{"formula": "Ir(111), with a quarter layer of O in fcc hollows (2×2)", "case": "surface Ir atom (bonded to 9 Ir, and to S of the adsorbate; 1.1 Å below the adsorbate-free surface's top heavy atom) beside intact adsorbed MeSH, coverage 0.98 per nm²", "xc": "RPBE ΔSCF on r2SCAN+rVV10 geometries", "remark": "its lab check passed, but had no case like this", "Fermi-referenced Ir 4f7/2 XPS binding energy calibrated to a single measured peak [eV]": 60.52, "XPS chemical shift of Ir 4f7/2 from the substrate component [eV]": -0.29}